Simulation summary

compound & space group & system & method & remark & result \\
\hline
CuBSe$_2$ & C2/m, #12 & - & r2SCAN meta-GGA & - & Cu root mean square displacement (1D RMSD) at 0 K 0.054 Å; B root mean square displacement (1D RMSD) at 0 K 0.059 Å; Se root mean square displacement (1D RMSD) at 0 K 0.043 Å \\
BaGa2GeSe6 & P1 & - & r2SCAN and r2SCAN+rVV10 & - & maximum Pockels coefficient r$_{max}$ 6.02 pm/V; maximum n³r 101 pm/V; maximum electro-optic figure of merit n³r/ε (ε along the field) 7.13 pm/V \\
KPrF$_4$ & Pnma, #62 & - & r2SCAN meta-GGA & - & shortest Pr–F distance 2.33 Å; shortest K–F distance 2.60 Å \\
LiDySe$_2$ & R-3m, #166 & - & HSE06 hybrid DFT & - & electronic dielectric constant 5.98; real part of the refractive index 2.44; optical birefringence 0.203; normal-incidence reflectivity from ε$_∞$ 0.176; electronic contribution to the polarizability 13.8 Å³ per formula unit \\
Ca$_2$LaAgSe$_4$ & P2/m, #10 & - & r2SCAN + spin-orbit coupling & The undoped crystal's own electrons and holes change the coefficient by 10 μV/K or more up to 10¹⁸ per cm³ at 900 K, and the second set's often at heavier doping and lower temperature too. Those values hang on the gap, and on giving electrons and holes the same relaxation time. r2SCAN usually makes a gap too narrow. HSE06 gives these bands a gap of 1.75 eV & intrinsic carrier density at 900 K 7.1e+16 per cm³ \\
rock salt CaTe & Fm-3m, #225 & p-type conduction & HSE06 + spin-orbit coupling & - & thermopower at 300 K for a doping level of 1e+18 cm⁻³ 441 μV/K; thermopower at 300 K for a doping level of 1e+19 cm⁻³ 248 μV/K; thermopower at 300 K for a doping level of 1e+20 cm⁻³ 90 μV/K; thermopower at 300 K for a doping level of 1e+21 cm⁻³ 23 μV/K \\
CdGaON & Pca2$_1$, #29 & - & r2SCAN meta-GGA & - & average total dielectric constant (electronic + ionic) 11.2; average polar optical phonon energy ħω_po 63 meV; average phonon energy 42 meV \\
Ag$_2$HgSiSe$_2$S$_2$ & C2, #5 & - & HSE06 + spin-orbit coupling & - & intrinsic σ/τ along the most conductive axis at 900 K 0.0034 ×10¹⁸ per Ω m s; undoped σ/τ along the second-best conducting axis at 900 K 0.0033 ×10¹⁸ per Ω m s; σ$_3$/τ (undoped, 900 K) 0.0021 ×10¹⁸ per Ω m s \\
Sr$_5$SnTe$_6$ & C2/m, #12 & - & r2SCAN+rVV10 & - & Sr root mean square displacement (1D RMSD) at 0 K 0.046 Å; Sn root mean square displacement (1D RMSD) at 0 K 0.048 Å; Te root mean square displacement (1D RMSD) at 0 K 0.042 Å \\
Cd2GeSiAs4 & I-4 & - & HSE06 + spin-orbit coupling & - & intrinsic σ/τ along the a axis at 600 K 0.00012 ×10¹⁸ per Ω m s; intrinsic σ/τ along the a axis at 900 K 0.0067 ×10¹⁸ per Ω m s; undoped electrical conductivity over relaxation time along the c axis at 600 K 0.00014 ×10¹⁸ per Ω m s; undoped electrical conductivity over relaxation time along the c axis at 900 K 0.0073 ×10¹⁸ per Ω m s \\
RbTlSiS$_3$ & C2/m, #12 & - & r2SCAN+rVV10 & - & Si a-axis RMS displacement at 298 K 0.134 Å; √⟨u_b²⟩ of Si at 298 K 0.128 Å; r.m.s. amplitude of thermal vibration of Si along the c-axis at T = 298 K 0.124 Å; S a-axis RMS displacement at 298 K 0.162 Å; √⟨u_b²⟩ of S at 298 K 0.162 Å; r.m.s. amplitude of thermal vibration of S along the c-axis at T = 298 K 0.152 Å \\
AgMgGaTe$_3$ & Cm, #8 & p-type conduction & HSE06 + spin-orbit coupling & - & (PF/τ)_max (300 K) 9.7 ×10¹⁰ W/(m K² s); (PF/τ)_max (600 K) 21 ×10¹⁰ W/(m K² s); (PF/τ)_max (900 K) 30 ×10¹⁰ W/(m K² s) \\
chalcopyrite TlCuS$_2$ & I-42d, #122 & - & r2SCAN meta-GGA & may be too low, without LO-TO splitting & phonon cutoff frequency 297 1/cm \\
Sr$_2$(CN$_2$)F$_2$ & P-3m1, #164 & - & r2SCAN meta-GGA & - & maximum polar-mode LO frequency ω$_{LO}$ 2184 1/cm \\
AgSeO4 & C2/c & - & r2SCAN meta-GGA & - & gravimetric heat capacity at constant volume (298 K) 0.447 kJ/(kg K) \\
CsAgCl$_2$ & P4/nmm, #129 & - & r2SCAN+rVV10 & - & enthalpy of formation -1.5 eV/atom \\